Computed values

r2SCAN run on orthorhombic Co3Ga2Ge (cobalt gallium germanide) (Cmmm, No. 65) finished: ΔHf = -0.1 eV/atom
r2SCAN+U run on tetragonal CoTe2O5 (P-421m, No. 113) finished: ΔHf = -1.1 eV/atom
r2SCAN run on monoclinic NaMnO(PO4) (C2/c, No. 15) finished: theoretical Eg (direct) = 1.52 eV
r2SCAN run on cubic Fe11Co3Ir2 intermetallic (Pm-3m, No. 221) finished: magnetic moment per atom = 2.4 μB/atom